{"compound": "o-hafnium dioxide", "space_group": "Pca2₁", "system": "nitrogen–scandium defect pair (N_O–Sc_Hf), charge +1, spin 1/2, on the O site with 3 Hf at a mean 2.10 Å, about C1 symmetry, nucleus: Hf with 7 O at 2.05 to 2.41 Å, 3.22 Å from the atom with the most spin", "method": "PBEsol on HSE06 geometries", "remark": "the electron may be partly the host's own", "Voronoi atomic spin population ρ [electrons]": 0.010}